Computed values

cubic ScN, Pb on the Sc site (Pb<sub>Sc</sub>), 1 in every 16 substituted
functional: DFT-PBEsol
substitutional energy: 7.19 eV

ordered Ge<sub>0.4</sub>Si<sub>0.6</sub> in I4<sub>1</sub>, no. 80, B on the Si site (B<sub>Si</sub>) (next to 1 Ge and 3 Si), 1 in every 24 substituted
functional: DFT-PBEsol
substitutional energy: 0.66 eV